Computed values

Cs2MnSe2 (space group Ibam, no. 72), with the lattice vectors of Cs2MnTe2
functional: DFT (PBEsol)
largest spin moment on one atom: 4.225 μB

ordered In0.25Ga0.75Te (space group P3m1, no. 156), +2% biaxial strain parallel to (0001), zero out-of-plane strain
functional: DFT-LDA
theoretical band gap: 0.00 eV

ThCo2 (space group Fd-3m, no. 227)
functional: r2SCAN meta-GGA
volume: 15.4 Å³ per atom

B31 NiSi
functional: AM05
density of states within about 0.2 eV of the Fermi level: 0.239 states/eV per atom

ordered ZnS0.75Se0.25 (space group P3m1, no. 156), (0001) in-plane biaxial strain of +1.5%
functional: HSE06@PBE
theoretical band gap: 2.72 eV

SnSi3O8 (space group Cmmm), +1.12% shear strain between [010] and [001]
functional: rigid-ion Morse (force field)
energy relative to the unstrained cell: 0.177 meV/atom
shear stress: 0.565 GPa

GeSb2Te4, 2D sheet
functional: r2SCAN+rVV10
remark: doubtful
electron affinity: 4.17 eV

Li4CuAsF3 (space group P6/mmm, no. 191), sheared by +3.6% between the [0001] and [11-20] axes
functional: PBEsol+D3
density of states within about 0.2 eV of the Fermi level: 0.444 states/eV per atom

Hf2W3N5 (space group R-3m)
functional: PET-OMAD-S (machine-learned potential)
elastic constant C11: 372.3 GPa
elastic constant C12: 298.5 GPa
elastic constant C13: 254.3 GPa
elastic constant C33: 405.4 GPa
elastic constant C44: 174.2 GPa

Nb4P2O (space group P-6m2, no. 187)
functional: DFT-LDA
remark: doubtful: it includes the strain energy of another functional's geometry
formation energy: -1.03 eV per atom

Ga2AlPAs2 (space group Cm, no. 8), (001) in-plane biaxial strain of -2%
functional: DFT (PBEsol)
theoretical band gap: 1.11 eV

Pb2Zn2STe3 (space group Pm, no. 6)
functional: PET-OMAD-S (machine-learned potential)
volume: 29.1 Å³ per atom

Sn3GeSi2N8 (space group Pm, no. 6)
functional: PBE+D3(BJ)
volume: 13.9 Å³ per atom

ordered Sn0.8Ge0.2Se2 (space group P-3m1, no. 164)
functional: r2SCAN+rVV10
remark: doubtful: the gap is so narrow that the bands may be inverted
hole mass (harmonic mean over directions): 0.902 m_e

Zn5S4Se (space group R3m), -0.75% uniaxial strain along [11-20]
functional: PBE+D3(BJ)
hole mass (harmonic mean over directions): 0.413 m_e

ordered Sn0.25Si0.25Ge0.5 (space group Fmm2, no. 42), +3% biaxial strain parallel to (001), zero out-of-plane strain
functional: DFT (PBEsol)
density of states within about 0.2 eV of the Fermi level: 0.083 states/eV per atom
energy relative to the unstrained cell: 18.06 meV/atom
mean in-plane stress, positive in tension: 3.521 GPa

ordered AlAs0.5P0.5 (space group P3m1, no. 156), P3m1 site ordering, fraction of unlike pairs = 33%
functional: PBE+D3(BJ)
remark: doubtful: it includes the strain energy of another functional's geometry
energy relative to the P3m1 order with 17% unlike pairs: 0.056 meV/atom

Sn2Pb2SeTe3 (space group Pm)
functional: DFT (PBEsol)
theoretical smallest direct gap: 0.504 eV

TaWMo2Si8 (space group Cmm2, no. 35), at a pressure of 6 GPa
functional: DFT (PBEsol)
volume: 13.3 Å³ per atom

Y2F3Cl3 (space group P-6m2)
functional: BLYP
mean electron effective mass: 1.00 electron masses

CoNi4Si10 (space group C2/m), -1% biaxial strain in the (001) plane
functional: DFT (PBE)
volume: 13.1 Å³ per atom

TiWO5 (space group Pm, no. 6)
functional: r2SCAN meta-GGA
density of states within about 0.2 eV of the Fermi level: 0.049 states/eV per atom

EuZnSi (space group Immm, no. 71)
functional: LDA (VWN)
density of states within about 0.2 eV of the Fermi level: 1.311 states/eV per atom
spin polarisation near the Fermi level: 84.76 %
largest spin moment on one atom: 6.647 μB

NbTi2W3N6 (space group P3m1, no. 156)
functional: r2SCAN meta-GGA
density of states within about 0.4 eV of the Fermi level: 0.394 states/eV per atom